DFT results

According to B2GP-PLYP-D3(BJ)//ωB97X-D3(BJ), the gas-phase electron-impact dissociative ionization e + ReH2 → ReH⁺ + H + 2e (remark: not checked against measurements; a ground state's spin is unsure) has a thermodynamic threshold (T = 0 K) of 9.91 eV.
At the hybrid DFT (HSE06) level, a nearest-neighbor O_{N}–V_{Al} pair in wurtzite AlN (charge -1, spin 1/2, about C1 symmetry, nucleus: N with 3 Al at 1.80 Å, 3.45 Å from the atom with the most spin) shows an isotropic part of the nitrogen-14 hyperfine tensor of 3.76 MHz, a dipolar hyperfine coupling T of ¹⁴N (A∥ = A_iso + 2T) of 2.54 MHz, a ¹⁴N nuclear quadrupole coupling constant of -0.34 MHz, a quadrupole asymmetry parameter of 0.56, a Voronoi spin population of the atom of 0.048 electrons and a PAW-sphere s spin population of the atom of 0.002 electrons.
At the B2GP-PLYP-D3(BJ)//ωB97X-D3(BJ) level, gaseous MeSO3H (name: methanesulfonic acid) shows a VIE of 11.93 eV and an IE_ad of 10.90 eV.
According to r2SCAN+rVV10, the reaction MoCp2H2 → C10H11Mo* + H* (by C-H scission; MoCp2H2 = bis(cyclopentadienyl)dihydridomolybdenum) at a full inhibitor layer of (dimethylamino)trimethylsilane (bound by SiMe3(NMe2) → SiC5H14N* + ½ H2; 2.0 per nm²) on bare Mo(110) (1.54 nm² cell) (remark: not checked against measurements; the inhibitors move aside, over an unknown barrier; the top may be a constrained point on the way into the layer) has a transition-state energy relative to the separated reactants of -0.10 eV and a change in transition-state energy due to the inhibitor (inhibited − uninhibited, most favorable site on each) of 3.00 eV.
At the r2SCAN+rVV10 level, a C atom (bonded to 2 F and C, and to Ru of the surface; one of 2 alike) of intact adsorbed hexafluorobutadiene on clean (110) surface of RuAl (1.00 nm⁻² coverage) (remark: at best metastable, as a reacted form is lower) shows a shortest C–F bond of 1.36 angstrom, a max. C-F bond distance of 1.37 angstrom, a length of the C–C bond of 1.44 angstrom, a C(adsorbate)-Ru(surface) bond distance of 2.08 angstrom and a height relative to the topmost heavy atom of the surface before adsorption of 2.2 angstrom.
According to PBEsol on r2SCAN geometries, Co migration by the vacancy mechanism in NiAl in Pm-3m (on Al's site, paired with a vacancy of Al) (remark: not checked against measurements; an upper bound; activation energies built on it missed their lab check) has a migration barrier in all three dimensions of 1.97 eV and a peak energy of the highest impurity–vacancy exchange step, measured from the most strongly bound impurity–vacancy pair of 1.10 eV.
At the hybrid DFT (HSE06) level, an Ir_{Ga} center in ZnGaInO4 in P2/m (cation-ordered structure, lowest-energy configuration for each charge state) (remark: the supercell may bias an open shell's anisotropy; not checked against measurements) shows a formation energy shift per percent of tensile biaxial (001) strain, q = +1, at EF = EV of -5 meV/% and a dE^f/dε under [100] uniaxial tension, charge state +1, EF = EV of 28 meV/%.
At the rev-vdW-DF2 level, the surface reaction CH3NH2_ads → CH3_ads + NH2_ads over W(110) (remark: this method missed its lab check; only an estimate, as no saddle converged) shows an activation energy from the adsorbed reactant of 1.13 eV and a transition-state energy referenced to the vapour-phase reactant of -0.26 eV.
At the RPBE//rev-vdW-DF2 level, RuCl2(CO) adsorbed on Ru(0001) with an I precoverage of 4.9 nm⁻² (cell cross-section 1.02 nm^2) (remark: the same calculation in rev-vdW-DF2 missed its lab check on clean surfaces) shows a ΔE_form, energy zero set by solid Ru and CH4, H2O, HCl and H2 gases of 1.66 eV.
At the ωB97M-V/SMD//B3LYP-D4 level, aqueous Ga-As scission with H3PO4 as the etching species (Ga(OH)2(H2O)-AsH2 cluster for GaAs) (plus 6 explicit H2O, etchant conc. 1 M, route beginning with attachment of the incoming group to the metal) (remark: this method missed its lab check; the metal has fewer neighbors than in many solids, so may react far more easily than its film; the metal may hold too few waters; ωB97M-V's barriers on metals are below measured ones) shows a contribution of the gas-phase electronic energy to Δ‡G at T = 25 °C of 94.8 kJ/mol, a ΔΔG‡_solv (continuum model, 25 °C) of -6.3 kJ/mol, a zero-point vibrational energy (ZPVE) contribution to the Gibbs energy of activation at 25 °C of -11.2 kJ/mol, a ΔH‡_thermal (25 °C, excl. ZPE) of -2.7 kJ/mol and a ΔG‡ − ΔH‡ at 25 °C (entropic term, −TΔS‡) of 6.6 kJ/mol.
At the hybrid DFT (HSE06) level, interstitial Ir in α-quartz SiO2 in P3221 (in its lowest form at each charge) (remark: the supercell may bias an open shell's anisotropy; not checked against measurements) shows a formation enthalpy change ΔHf of the defect (q = +1, EF = E_VBM) at -1.5% hydrostatic volumetric strain of 64 meV, a formation enthalpy change ΔHf of the defect (q = +1, EF = E_VBM) at +1.5% hydrostatic volumetric strain of -56 meV, a change in defect formation energy at -2% biaxial strain in the (001) plane for charge state +1, with the Fermi level at the VBM of 178 meV, a change in defect formation energy at +2% biaxial strain in the (001) plane for charge state +1, with the Fermi level at the VBM of -131 meV, a ΔE_form (-1% strain, uniaxial stress ∥ [100], q = +1, EF at VBM, most stable orientation) of 24 meV and a ΔE_form (+1% strain, uniaxial stress ∥ [100], q = +1, EF at VBM, most stable orientation) of -32 meV.
According to hybrid DFT (HSE06), a vacancy of Si in β-Si3N4 in P63/m (charge -3, spin 1/2, about Cs symmetry, nucleus: N with 2 Si at 1.65 to 1.66 Å, with the most spin) has a p-orbital spin population in the atom's PAW sphere of 0.494 electrons.
At the transition-state theory on r2SCAN+rVV10 level, HfCl4 adsorbed on a full inhibitor layer of acetylacetone (enol) (bound by Hacac + OH* → C5H7O2* + H2O; 3.3 per nm²) on amorphous HfO2 with 6.7 OH/nm² (cell footprint 1.19 nm², gas pressure set to 10 Pa) (remark: not checked against measurements; one patch of a glass that a learned potential made; the adsorbed precursor has a lower state, perhaps behind a barrier; with estimated vibrations) shows a log₁₀ of the equilibrium fractional surface coverage of the undissociated molecule at 250 °C, reactions excluded of -9.8.
At the rev-vdW-DF2//r2SCAN+rVV10 level, the reaction O-Zr(NMe2)3* + H2O → O-Zr(NMe2)2(OH)* + HNMe2 (co-reactant's ligand exchange; following O-H* + Zr(NMe2)4 → O-Zr(NMe2)3* + HNMe2; the grafted Zr is bonded to two O of the surface) on hydroxylated m-ZrO2(-111) (4.5 bridging OH nm⁻²) (periodic surface cell, 1.33 nm²) (remark: not checked against measurements) shows a binding energy before reaction (negative if bound) of -1.10 eV, an E(separated products) − E(separated reactants) of -0.68 eV, an E_rxn at the most stable site found (separated products vs. separated reactants) of -0.81 eV, an energy of the adsorbed products relative to the separated reactants, before desorption of -0.81 eV and an E_des of the gaseous product of 0.13 eV.
At the r2SCAN+rVV10//rev-vdW-DF2 level, scission of surface-bound CH2NH2 into surface-bound CH2 and NH2 on the Al termination of θ-CuAl2(001) (remark: the same calculation in rev-vdW-DF2 missed its lab check) shows an activation energy from the adsorbed reactant of 1.20 eV.
According to ωB97M-V/SMD//B3LYP-D4, aqueous In-Sb scission with HBr as the etching species (InCl2(H2O)-SbH2 cluster for InSb) (via initial addition of the incoming ligand to the metal, 1 M etchant as a preformed complex, 3 added explicit waters) (remark: this method missed its lab check; includes the metal's uptake of water; the metal may hold too few waters) has a G(reactant complex) − G(separated reactants) at 25 °C of 21.5 kJ/mol, a Gibbs free energy of the first transition state (In-Br bond formation) relative to the separated reactants at 25 °C of 29.1 kJ/mol, a Gibbs free energy of the first intermediate (bond intact, new non-water ligand on the metal) relative to the separated reactants at 25 °C of -11.1 kJ/mol, a Gibbs energy ΔG of transition state 2 (transfer of hydrogen) relative to the infinitely separated reactants at 25 °C of 70.2 kJ/mol, a G(INT2) − G(separated reactants) at 25 °C (bond intact, new non-aqua ligand on the metal) of 14.2 kJ/mol and a free energy of the third transition state (In-Sb bond breaking) with respect to the isolated reactants at 25 °C of 20.3 kJ/mol.
At the ωB97M-V//ωB97X-D3(BJ) level, the fragmentation pathway [ScFCl2]⁺ → ScCl2 + [F]⁺ (gas phase) (remark: not checked against measurements) shows a ΔE_diss(0 K) of 13.21 eV.
According to DFT (r2SCAN), an Y_{Si} center in 4H-SiC in P6_3mc (4H, Si(k) site, q = -1) has an on-site IFC of Y (softest axis) of 19.7 eV/Å², a middle eigenvalue of the on-site force-constant matrix of Y of 22.7 eV/Å² and an Y self-force constant along the stiffest principal axis of 22.7 eV/Å².
At the rev-vdW-DF2 level, the reaction TiCpCl3(g) + 7/6 Si3H8(g) → TiSi2(s) + CpH(g) + 3/2 SiCl2(g) + 25/6 H2(g) (remark: this method missed its lab check, putting depositions too far uphill) shows an electronic energy of reaction of 2.29 eV, a ΔG_rxn (200 °C, each gas at 1 bar) of -0.38 eV, a ΔG_rxn (300 °C, each gas at 1 bar) of -0.89 eV and a ΔG_rxn (400 °C, each gas at 1 bar) of -1.39 eV.
According to rev-vdW-DF2, Ti(CH3CH(CH3)O)(NH2) adsorbed on N/Ti-terminated TiN(100) (remark: this method missed its lab check) has a ΔE_form, energy zero set by solid Ti and CH4, H2O, NH3 and H2 gases of -0.56 eV.
According to rev-vdW-DF2, the band of the antisymmetric Mo-O stretch of O bonded to Mo (one mode per cell) at the reacting site after the step Si-H* + MoO2Cl2 → Si-MoO2Cl* + HCl on (2×1)-reconstructed Si0.5Ge0.5(100) surface with each dimer atom capped by a single H (supercell cross-section 1.2 nm²) (remark: one random arrangement of the alloy; the product may have lower forms) has an average length of the bonds undergoing the stretching vibration of 1.702 angstrom.
At the HISS level, an O vacancy with added H near the interface of amorphous HfO2 on amorphous InGaZn4O7 (0.2 Å into the amorphous HfO2 from interface 1) (remark: one site in one model; the defect moves or rebonds away from this site; a lower structure may be missing; the passivant doesn't stay bonded at the defect; includes a wider rearrangement of the stack; not checked against measurements) shows an energy of reaction for passivation, atoms referenced to H2 molecules, Fermi energy at midgap of a-InGaZn4O7 (negative = exothermic) of -1.70 eV.
At the r2SCAN+rVV10 level, the etch step (*Si)3SiH + NH3(g) → (*Si)2SiH(NH2) + *SiH (NH3 breaking the Si-Si back bond) on Si(111) whose top-layer Si atoms each carry one H (1.15 nm^2 surface supercell) shows a zero-point energy contribution to the activation energy from the adsorbed state of -0.09 eV, a change in zero-point energy from the separated reactants to the transition state of -0.06 eV, a ZPE correction to the adsorption energy before reaction of 0.03 eV and a ZPE correction to the reaction energy (separated reactants → product) of -0.03 eV.
According to DFT (r2SCAN), Ag in Fm-3m (remark: not checked against measurements) has a bulk Sharvin conductance per unit area in the [1-10] direction at 300 K of 0.907 ×10¹⁵ S/m².
At the DFT (r2SCAN) level, a Cu_{Li} center in ferroelectric NbLiO3 in R3c (remark: the spin is unsure) shows a m_loc(Cu), q = +2, PAW-sphere projection of 0.95 μB and a m_loc(Cu), q = +1, PAW-sphere projection of 0.67 μB.
According to CCSD(T)//ωB97X-D3(BJ), the gas-phase dissociation YOF → YF + O (remark: not checked against measurements) has a BDE(0 K) of 6.03 eV.
According to hybrid DFT (HSE06), a Mo_{Si} center in sinoite (Si2ON2) has a zero-phonon energy for electron capture at a centre of charge +1 of 4.27 eV, a lattice reorganization energy λ (e⁻ capture, initial q = +1) of 0.92 eV, a mean phonon energy ħω for electron capture at q = +1 of 110 meV, a lower-bound Huang-Rhys factor for capture of an electron by the defect with charge +1 of 8.4, a classical nonradiative multiphonon (NMP) barrier for electron capture in charge state +1 of 3.05 eV and a peak emission energy Eem for electron capture at charge +1 (if radiative) of 3.35 eV.
At the RPBE//r2SCAN+rVV10 level, the reaction ScI3* → Sc vacancy + ScI3(g) at a top Sc atom (originally bonded to 5 F) on ScF3(100) (5-fold-coordinated site) (1.62 nm^2 surface supercell) (remark: not checked against measurements; a state may be metastable; the vacancy's form may be peculiar to r2SCAN+rVV10) shows a desorption energy (E_des) of the etch product of 2.76 eV.
At the DFT (r2SCAN) level, an O atom (neighbours Ga at 1.92 Å (which has 4 O), Ga at 1.93 Å (4 O), In at 2.14 Å (5 O); 2.51 Å from the defect) at an O vacancy (charge +2; the missing O was bonded to 1 In and 3 Ga; nearest metals Ga at 2.2 Å, In at 2.3 Å, Ga at 2.5 Å, Ga at 2.6 Å and Ga at 3.0 Å) in amorphous oxide with a metal composition of In:Ga:Zn = 1:3:2 (remark: not checked against measurements; a learned potential made the glass; without the cell's charged background, about 0.2 eV higher per unit of positive charge; with the core hole its sign may differ) shows an initial-state ΔBE(O 1s) vs. the O mean in the defect-free film of 0.78 eV and an initial-state O 1s core-level shift (CLS) from the same atom's binding energy in the pristine structure of 0.43 eV.
According to DFT (r2SCAN), a Zn atom (with a share of the trapped electrons; neighbours O at 1.93, 1.95 and 2.02 Å; nearest metal In at 2.64 Å; 2.88 Å from the defect) at interstitial H (charge -1; as a hydroxyl; nearest metals Zn at 2.4 Å, Zn at 2.6 Å, Zn at 2.7 Å, Zn at 2.7 Å and Zn at 2.9 Å) in amorphous In-Zn mixed oxide with a molar In-to-Zn ratio of 1:1 (remark: a learned potential made the glass; it may ionize in a larger cell; metals trap two of the electrons, and in HSE06 such forms are almost never as stable as charge +1; includes a lasting rearrangement of the glass) has an increase in s-electron count within the atomic sphere relative to the same atom without the defect of 0.05.
According to DFT (r2SCAN), an O atom (bonded to 3 In and 1 Zn; 3.14 Å from the defect) at interstitial H (charge -1; as H on metal; nearest metals In at 1.8 Å, In at 2.3 Å, In at 2.4 Å, Zn at 2.7 Å and In at 3.4 Å) in amorphous oxide with a metal composition of In:Ga:Zn = 5:1:3 (remark: not checked against measurements; a learned potential made the glass; usually not the lowest form at this charge; includes a lasting rearrangement of the glass; without the cell's charged background, about 0.2 eV higher per unit of positive charge; with the core hole its sign may differ) has an initial-state ΔBE(O 1s) vs. the O mean in the defect-free film of 0.01 eV and an initial-state O 1s core-level shift (CLS) from the same atom's binding energy in the pristine structure of -0.04 eV.
According to transition-state theory on rev-vdW-DF2//r2SCAN+rVV10 (no better than guessing on published processes), the initial uptake of bis(ethylbenzene)molybdenum after the inhibitor 3-hexyne (100 Pa; a layer with a one-molecule gap in each cell wherever it stays) on bare TiN(100) against amorphous Al2O3 terminated by 7.2 OH per nm² (precursor supplied at 10 Pa) (remark: this method missed its lab check on sticking probabilities; first steps on ideal surfaces, not a film's selectivity; one patch of a glass that a learned potential made; the slab has a lower form; this approach missed its lab check on selectivity; uptake on Al2O3 may be too low; uptake on TiN(100) is rough) has a log10 of the uptake rate on TiN(100) over that on Al2O3 at 150 °C of 5.6.